First-principles data

L10 NiFe (P4/mmm), (110) surface, 3.5 Å film
functional: RPBE
magnetic moment per atom: 1.78 Bohr magnetons per atom

chalcopyrite silver gallium selenide, (110) slab, 6.3 Å thin film
functional: GGA-PBEsol
average nearest-neighbor distance ⟨dNN⟩: 2.423 Å
slab thickness d between the centres of the outermost atoms: 4.987 Å
smallest interatomic separation: 2.331 Å

GaAlNAs (#160)
functional: GGA-PBE
average volume per atom: 16.6 Å3/atom

Sn3Si11C2 (Cm)
functional: MACE-MPA-0 (machine-learned potential)
average volume per atom: 19.7 Å3/atom

In₂GaB₃Al₂P₈ (#6)
functional: r²SCAN
density: 3.651 g/cc
average nearest-neighbor distance ⟨dNN⟩: 2.177 Å
a-axis lattice constant: 7.309 Å
b lattice parameter: 3.637 Å
c lattice constant: 11.44 Å
cell angle beta (conventional cell): 108.6 degrees

MgZn4SSe4 (R3m), Li substituting for Zn (site 2 of 4), 1 in 12
functional: GGA-PBEsol
a-axis lattice constant: 3.983 Å
c lattice constant: 49.07 Å
mean dopant-site bond length (CN = 4): 2.480 Å
per-atom volume change ΔV/V0: 0.324 %

indium gallium aluminum arsenide (InGaAl₆As₈) (#1)
functional: r²SCAN
remark: doubtful: it includes the strain energy of another functional's geometry
ΔE_mix vs. Cc GaAl₃As₄ and Cc InAl₃As₄: 1.822 meV atom⁻¹

InBiPBr, sulfur on the bromine site in a sheet, biaxial strain ε∥ = +2%, S doping level 11.1%
functional: WC
calculated energy gap between occupied and unoccupied states: 0.000 eV

Ni-Ag-In compound NiAgIn₃ (#156), (11-20) slab, 4.6 Å thin film
functional: GGA-PBEsol
remark: doubtful: it includes the strain energy of another functional's geometry
surface energy: 0.80 J/m²

GeSi₂N₄ (#9), neutral silicon interstitial, 28-atom cell, μi = μi(pure element)
functional: GGA-PBE
remark: doubtful
energy of formation: 7.33 eV

aluminum nitride (AlN), (110) thin film, slab thickness of about 11 Å
functional: GGA-PBE
electron affinity χ: 2.96 eV

zirconium tin sulfide (ZrSnS₄) (#12), freestanding sheet, 1 ML
functional: PET-MAD-S 1.6 (machine-learned potential)
remark: doubtful: it includes the strain energy of another functional's geometry
E_form: -1.12 eV per atom

Mn-Co-Au compound Mn₂CoAu (#123), (110) slab, 6.3 Å thin film
functional: GGA-PBEsol
remark: not the ground state
calculated bandgap energy: 0.00 eV

24R-silicon carbide (#160), aluminum on the silicon site (site 6 of 8), dopant: Al, 4.17%
functional: GGA-PBEsol
a-axis lattice constant: 3.086 Å
c lattice constant: 60.55 Å
mean dopant-site bond length (CN = 4): 1.986 Å
per-atom volume change ΔV/V0: 0.695 %

niobium sulfide (Nb₂S₅) (#59), freestanding sheet, 1 ML
functional: rVV10
cleaving energy: 0.28 J/m²

Sb₂SSeTe (#6), freestanding sheet, 1 ML
functional: HSE06@PBE
calculated lowest direct bandgap: 1.383 eV